DFT results

r2SCAN+rVV10 gives trigonal NaPrS3Sn(01-11) surface (P3m1) a surface energy of 0.6 J/m2. r2SCAN predicts that the (100) surface of Rb6CaF8 (Fm-3m) has a surface energy of 0.2 J/m2. PBEsol predicts that trigonal GeTe2(11-20) surface (P-3m1) has a surface energy of 0.3 J/m2. r2SCAN gives hexagonal CaPo(20-23) surface (P6_3/mmc) a surface energy of 0.5 J/m2. As measured, O2Ti (rutile, P42/mnm) has a mean surface energy of 2.2 J/m² (calorimetry). r2SCAN gives O2Ti-II(111) surface a surface energy of 1.1 J/m2. r2SCAN predicts that tetragonal GeLi2O8V2(112) surface (P-4) has a surface energy of 0.7 J/m2. r2SCAN predicts that hexagonal Laves phase Ir3Mg2Si(0001) surface has a surface energy of 1.8 J/m2. r2SCAN predicts that orthorhombic CoLiO2(001) surface (Pnma) (NM calculation) has a surface energy of 1.9 J/m2. r2SCAN+U predicts that rhombohedral Fe2MgO6Pd(01-15) surface (R3) (remark: may be polar) has a surface energy of 1.6 J/m2. r2SCAN gives cubic Pd6YZr(331) surface (Fm-3m) a surface energy of 1.9 J/m2. r2SCAN gives orthorhombic AlAs4CdGaSi(110) surface (P222_1) a surface energy of 0.7 J/m2. r2SCAN gives monoclinic Ga5KTe8(001) surface (P2) a surface energy of 0.1 J/m2. r2SCAN gives triclinic ordered Hf0.875Zr0.125O2(100) surface (P1) a surface energy of 1.4 J/m2. r2SCAN+rVV10 gives triclinic F3N(010) surface (P-1) a surface energy of 0.1 J/m2. r2SCAN gives rhombohedral TcTi3Zr5(2-1-13) surface (R3) a surface energy of 1.8 J/m2. r2SCAN predicts that tetragonal CuGaGeP4Si(114) surface (I-4) (remark: may be polar) has a surface energy of 1.1 J/m2.